Simulation summary

Calculations on a (001) film of GaHg₂CsSe₄ (about 9 Å thick (on the ordered crystal's own axes)) with vdW-DF3-opt2 yield a computed electronic band gap of 1.56 eV.